α-cristobalite SiO2(101) with 4.9 single silanols per nm², band of the Si-O stretch of O bonded to Hf and Si (mixed with the Si-O stretch of OH bonded to Si; one mode per cell) at the reacting site after the step O-Hf(OMe)3* → O-HfH(OMe)2* + H2C=O (earlier: Hf(OMe)4 monomer binds at O-H and loses OMe as MeOH), 1.6 nm² cell | rev-vdW-DF2 (remark: not checked against measurements; the product may have lower forms) | infrared band strength per cell for out-of-plane polarisation: 250 km/mol